Computed values

Calculations on Mo_Ti in rhombohedral barium metatitanate with HSE06 yield a distance between Mo and its nearest neighbor O in the +2 charge state of 1.84 Å, a distance of the Mo atom from the lattice site, charge +2 of 0.15 Å, a distance between Mo and its nearest neighbor O in the +1 charge state of 1.85 Å, a distance of the Mo atom from the lattice site, charge +1 of 0.14 Å, a distance between Mo and its nearest neighbor O in the 0 charge state of 1.96 Å and a distance of the Mo atom from the lattice site, charge 0 of 0.15 Å.